Calculations on the (001) surface plane of rocksalt HfN [Fm-3m] (9.0 Å film) with PBEsol yield a DOS within ~0.2 eV of E_F of 0.447 states/eV per atom. Calculations on the (110) surface plane of fluorite-type ScH2 [Fm-3m] (8.4 Å film) with PBEsol yield a DOS within ~0.2 eV of E_F of 0.279 states/eV per atom. With PBEsol, we obtain for the (001) surface of MgCuAs [P4/nmm] (6.2 Å film) (remark: doubtful) a DOS within ~0.2 eV of E_F of 0.061 states/eV per atom. With PBEsol, we obtain for a (110) thin film of YNbPd (about 9 Å thick, with Ni for the outermost Pd) a DOS within ~0.2 eV of E_F of 0.916 states/eV per atom. Calculations on the (001) surface plane of face-centered cubic Ag (4.1 Å film) with PBE yield a DOS within ~0.2 eV of E_F of 0.303 states/eV per atom. With PBEsol, we obtain for a (101) thin film of SrNi2As2 (about 8 Å thick (on the ordered crystal's own axes)) a DOS within ~0.2 eV of E_F of 0.591 states/eV per atom. Calculations on the (0001) surface plane of hcp Lu (10.7 Å film) with r²SCAN+SOC yield a DOS within ~0.2 eV of E_F of 2.087 states/eV per atom. With RPBE, we obtain for the (11-20) surface plane of TaCu [R-3m] (9.7 Å film) (remark: doubtful) a DOS within ~0.2 eV of E_F of 0.754 states/eV per atom. With PBE, we obtain for the (100) surface plane of Au2Cu2InSn [I4mm] (8.0 Å film) a DOS within ~0.2 eV of E_F of 0.364 states/eV per atom. With PBE, we obtain for RuFe [Pm-3m] a DOS within ~0.2 eV of E_F of 1.423 states/eV per atom, a mean magnitude of the group velocity on the Fermi surface of 3.600 10⁵ m/s, a spin polarisation near the Fermi level of -11.18 % and a largest on-site spin moment of 2.492 μB. With PBEsol, we obtain for a (001) film of ZrSb (about 8 Å thick) a DOS within ~0.2 eV of E_F of 0.562 states/eV per atom. With PBE+D3(BJ), we obtain for a sheet of CuZnAsBr [R3m] (2 layers) a DOS within ~0.2 eV of E_F of 0.249 states/eV per atom. Calculations on the (111) surface plane of fluorite-type CoSi2 [Fm-3m] (9.3 Å film) with PBEsol yield a DOS within ~0.2 eV of E_F of 0.689 states/eV per atom. Calculations on the (110) surface of TaTiC2 [P4/mmm] (6.6 Å film) with revPBE yield a DOS within ~0.2 eV of E_F of 0.254 states/eV per atom. Calculations on the (110) surface of B2 RuAl [Pm-3m] (10.5 Å film) with PBE yield a DOS within ~0.2 eV of E_F of 0.970 states/eV per atom. With LDA, we obtain for the (001) surface of tetragonal WSi2 [I4/mmm] (3.9 Å film) a DOS within ~0.2 eV of E_F of 1.137 states/eV per atom. Calculations on the (100) surface plane of NiCu5 [C2/m] (6.1 Å film) with r2SCAN yield a DOS within ~0.2 eV of E_F of 0.464 states/eV per atom. Calculations on the (11-20) surface plane of Ta2C [R-3m] (7.7 Å film) with PBEsol yield a DOS within ~0.2 eV of E_F of 0.829 states/eV per atom. Calculations on the (110) surface plane of TiTaGe2Si2 [F222] (4.2 Å film) with r2SCAN yield a DOS within ~0.2 eV of E_F of 0.377 states/eV per atom. Calculations on the (110) surface plane of CsCl-type LiAg [Pm-3m] (6.7 Å film) with PBE yield a DOS within ~0.2 eV of E_F of 0.301 states/eV per atom. Calculations on the (100) surface plane of RuCoGeSi [P2_1] (9.3 Å film) with r2SCAN yield a DOS within ~0.2 eV of E_F of 0.474 states/eV per atom, a spin polarisation near the Fermi level of -9.22 % and a largest on-site spin moment of 0.912 μB. With PBE, we obtain for the (001) surface plane of NaCl-type LaS (11.6 Å film) a DOS within ~0.2 eV of E_F of 0.561 states/eV per atom. Calculations on a freestanding sheet of NiSBr [Pmmn] (1 layer) with LDA yield a DOS within ~0.2 eV of E_F of 0.640 states/eV per atom. With r2SCAN, we obtain for CuAl3 [Pm-3m] a DOS within ~0.2 eV of E_F of 0.340 states/eV per atom and a mean magnitude of the group velocity on the Fermi surface of 13.11 10⁵ m/s. Calculations on a (100) film of Lu2Pd2In (about 8 Å thick (on the ordered crystal's own axes), with Hf for the outermost Lu) with LDA (remark: doubtful) yield a DOS within ~0.2 eV of E_F of 0.850 states/eV per atom. Calculations on the (101) surface plane of PdPb2 [I4/mcm] (11.3 Å film) with LDA (remark: doubtful) yield a DOS within ~0.2 eV of E_F of 0.418 states/eV per atom. Calculations on the (010) surface plane of TiPtGe2 [Pmc2_1] (6.5 Å film) with PBE yield a DOS within ~0.2 eV of E_F of 0.713 states/eV per atom. With r²SCAN+D3(BJ)-ATM, we obtain for a freestanding sheet of NbSe2 [P6_3/mmc] (1 layer) a DOS within ~0.2 eV of E_F of 0.885 states/eV per atom. Calculations on the (10-10) surface plane of TaMoN2 [P-3m1] (9.9 Å film) with PBE yield a DOS within ~0.2 eV of E_F of 0.403 states/eV per atom. With PBE, we obtain for a (110) thin film of IrCuAl2 (about 8 Å thick, with Co for the outermost Al) a DOS within ~0.2 eV of E_F of 0.965 states/eV per atom, a spin polarisation near the Fermi level of -36.81 % and a largest on-site spin moment of 1.718 μB. With PBEsol, we obtain for the (11-20) surface plane of Cd2NF [R-3m] (3.5 Å film) a DOS within ~0.2 eV of E_F of 0.351 states/eV per atom. With PBE, we obtain for TaNbC2 [P-6m2] a DOS within ~0.2 eV of E_F of 0.409 states/eV per atom and a mean magnitude of the group velocity on the Fermi surface of 6.457 10⁵ m/s.